Computed values

When the F(O) defect in Y₂VO₄(PO₄) (space group I-4m2) is calculated with the study of a defect in HSE06 (on r2SCAN's structures), the dopant donor level below the CBM (HSE06) is 1.86 eV and the deepest defect level from the nearest band edge (HSE06) is 1.86 eV.
When Th2NiPtSn2 (space group P-4m2) is calculated with r2SCAN+rVV10, the density ρ is 10.75 g cm⁻³, the decomposition energy ΔEd (compound minus competing phases) is 9 meV/atom and the atomisation energy per atom is 6.05 eV/atom.
When the (01-13) surface of SiTe2 (space group P-3m1) is calculated with vdW-DF-cx, the E_surf is 0.29 J m-2.
When Li2ZnC6As (space group P-6m2) is calculated with r2SCAN, the enthalpy of formation is -0.15 eV/atom.